Calculated properties

single Ru adatom on the Mo(110) surface whose outermost layer is one-quarter Pb by r2SCAN+rVV10 (remark: the adatom is metastable, as it's lower once it enters or rearranges the surface; the added element's arrangement is assumed) -> energy change on exchange with a surface atom -1.443 eV
OH-terminated amorphous HfO2 (6.7 OH nm⁻²), surface Hf atom (bonded to 6 O, and to N of the adsorbate; 3.2 Å below the adsorbate-free surface's top heavy atom) beside intact adsorbed BuNH2, adsorbate coverage of 0.84 per nm² by r2SCAN ΔSCF on r2SCAN+rVV10 geometries (remark: its lab check passed, but had no case like this; one small patch, and a learned potential made the glass; less sure for a transition metal in a compound) -> Hf 4f7/2 binding energy shift relative to the substrate peak 0.21 eV, initial-state component of the Hf 4f7/2 binding energy shift with respect to the substrate line 0.13 eV, Hf 4f7/2 final-state shift vs. the substrate line 0.08 eV
clean (0001) surface of cobalt, reaction C4H9S* + H2O → BuSH + OH* at a full inhibitor layer of butanethiol (bound by BuSH → C4H9S* + ½ H2; 6.1 per nm²), at a gas pressure of 10 Pa, in a 1.47 nm² simulation cell by transition-state theory on optB88-vdW//r2SCAN+rVV10 (remark: r2SCAN+rVV10 missed its lab check on layers' densities and losses) -> Arrhenius activation energy for desorption of the gaseous product at 250 °C 0.95 eV, log10(k_des/s⁻¹) of the gaseous product at 250 °C 9.5
dissociative (e,2e) ionization of gas-phase AlH3(AsH3) to AsH3⁺ and neutral AlH3 by PBE0-D3(BJ)//ωB97X-D3(BJ) (remark: not checked against measurements) -> thermodynamic threshold energy at 0 K 10.23 eV
one Sb atom on suspended single-layer 1T-SnS2 with a closest-spaced pair of V_S, one per face by RPBE on r2SCAN+rVV10 geometries (remark: not checked against measurements) -> permeation barrier across the sheet, referenced to the landing site 1.93 eV, out-of-plane migration barrier through the layer, starting at the deepest site 1.95 eV
Cu2O (bulk) (space group Pn-3m), etch reaction 1/2 Cu2O(s) + CH3COOH(g) → Cu(CH3COO)(g) + 0.5 H2O(g) by HSE06-D3(BJ)//r2SCAN+rVV10 (remark: only r2SCAN+rVV10 has a lab check's verdict) -> overall energy of reaction per atom etched 2.38 eV
I-substituted ZnO (P63mc, O-site dopant fraction 6.25%, dopant concentration 2.6×10²¹ cm⁻³), neutral dopants in a periodic supercell, undoped r2SCAN lattice parameters, without SOC by LAK on r2SCAN geometries (remark: the same calculation in HSE06 missed its lab check) -> calculated ΔEg (undoped host, same electron density, jellium background) -0.026 eV, optical bandgap increase of the undoped host with as many excess electrons in a homogeneous neutralizing background 1.948 eV, electron effective mass from the plasma frequency (undoped host in jellium, same n) 0.579 mₑ, intraband plasma frequency of the pure host at equal electron doping with a homogeneous neutralizing background 2.51 eV
3-atom Ag cluster on Ru(0001), with a full layer of H in fcc hollows, most favorable stacked or standing-up configuration by r2SCAN+rVV10 -> d_min(Ag-Ag) in the cluster 2.65 Å, minimum distance to surface H atoms 2.09 Å, net Bader charge of the cluster 0.35 e, Hirshfeld net spin population N↑ − N↓ of the cluster 0.0 Bohr magnetons, cluster/support interaction energy with the isolated cluster kept at its adsorbed geometry (positive for attraction) 3.74 eV
atom of antimony in place of silicon at the coincidence boundary between Si-terminated (111) CoSi2 and N-terminated (0001) TaN of the WC structure type, Si replaced by a solute atom 3.6 Å from the interface, coverage one solute per 0.86 nm², 7 and 12 surface cells matched, relative rotation 10.9°, TaN strained -2.2% and -2.2% by r²SCAN (remark: not checked against measurements; an idealized interface, with no sites tried inside the TaN; a lower structure may exist; the clean interface may be only metastable) -> segregation energy E_seg (zero: solute substituting in bulk CoSi2, negative: bound) -0.10 eV
reaction BaCl2(g) → BaCl(g) + Cl(g) by r2SCAN-D4//ωB97X-D3(BJ) (remark: not checked against measurements) -> energy required to break the bond at T = 0 K 5.04 eV
Ni(C5H7O2)2 adsorbed on the (111) facet of Ni, acac: acetylacetonate by rev-vdW-DF2 -> ΔZPE of adsorption -0.12 eV, q_Bader(ads) -0.90 e, ΔΦ_ads at an area of 1.32 nm² per adsorbate -1.23 eV, largest harmonic frequency of the adsorbed species 3038 cm⁻¹
Mg dopant on the Zr site at the 180° (010) domain wall in orthorhombic Pca2_1 ZrO2, tetragonal order parameter of opposite sign on the two sides, polar layers in registry, local Pbca stacking, charge q = -2, defect at (0, 0, 0) referred to the nonpolar parent cell, 54 Å² of wall per defect, wall moves by O shifting across the cation plane by r2SCAN+rVV10 (remark: not checked against measurements) -> domain-wall motion barrier without the defect, for the same wall area 0.656 eV